First-principles data

Formula  Symmetry  System  Method  Remark  Net moment [μB per atom]
BaCo2Ge  P63/mmc  pressurized to 6 GPa  PBEsol+SOC  doubtful  0.3
Tb6FeBi2  P-62m  -  PBEsol  doubtful  4.0